First-principles data

K2AgBi [Cmcm]; HSE06; net magnetization 0.00 μB per atom
Ce₂MgNi₂ [P4/mbm, #127]; r2SCAN (remark: the magnetic order is undecided); net magnetization 0.23 μB per atom
CsKLiGaF₆ [P4/nmm, #129]; r2SCAN; net magnetization 0.00 μB per atom
BiSb₂AsO₆ [P2₁, #4]; r2SCAN+rVV10; net magnetization 0.00 μB per atom
Cs₂PdAuI₅ [Pmm2, #25]; r2SCAN+rVV10; net magnetization 0.00 μB per atom
Ac₂CCl₂ [R-3m, #166]; r2SCAN+D4; net magnetization 0.00 μB per atom
TaRu [P4/mmm]; r2SCAN; net magnetization 0.00 μB per atom
ScTa₂C₂N [P4/nmm, #129]; r2SCAN+rVV10; net magnetization 0.00 μB per atom
YNbC₂ [P-6m2, #187]; r2SCAN; net magnetization 0.00 μB per atom
thallium iodide [P6₃/mmc, #194]; r2SCAN+rVV10; net magnetization 0.00 μB per atom
YAlO3 [P63cm]; r2SCAN; net magnetization 0.00 μB per atom
germanium dibromide [Pbcn, #60]; optB86b-vdW; net magnetization 0.00 μB per atom
Hf4Sn3B4 [R3m]; r2SCAN; net magnetization 0.00 μB per atom
CsZnSb [P-6m2]; r2SCAN+rVV10; net magnetization 0.00 μB per atom
PdPtSn₂ [P-3m1, #164]; r2SCAN; net magnetization 0.00 μB per atom
Sr₄NiPdCu₂ [Pm, #6]; r2SCAN; net magnetization 0.00 μB per atom
K2Si4O9 [P63/m]; r2SCAN+rVV10; net magnetization 0.00 μB per atom
LaThBe₄Si₄ [P4/mmm, #123]; r2SCAN; net magnetization 0.00 μB per atom
Ca₃PtO₄ [Immm, #71]; r2SCAN+rVV10; net magnetization 0.00 μB per atom
K₂PdH₄ [I4/mmm, #139]; r2SCAN; net magnetization 0.00 μB per atom
ThSi2-type BaGe2 [I41/amd]; r2SCAN+rVV10; net magnetization 0.00 μB per atom
RhSi [Pm-3m]; PBEsol; net magnetization 0.00 μB per atom
Nb₂Ni₃Ge [P6₃/mmc, #194]; PBEsol; net magnetization 0.00 μB per atom
CsAc(CO₃)₂ [C2/c, #15]; r2SCAN; net magnetization 0.00 μB per atom
BeTiF₆ [Fm-3m, #225]; r2SCAN; net magnetization 0.00 μB per atom
Cs₂Mo₃Sb₃ [P-6m2, #187]; r2SCAN+rVV10; net magnetization 0.00 μB per atom
Tl2Hg3S4 [C2/c]; r2SCAN+rVV10; net magnetization 0.00 μB per atom
NaAsSe2 [P2/c]; r2SCAN; net magnetization 0.00 μB per atom
SrGaGeH [P3m1]; PBE; net magnetization 0.00 μB per atom
Sc₂CoSi [Fm-3m, #225]; r2SCAN; net magnetization 0.00 μB per atom
P₂S [Imm2, #44]; r2SCAN; net magnetization 0.00 μB per atom
YAuO₂ [R-3m, #166]; HSE06; net magnetization 0.00 μB per atom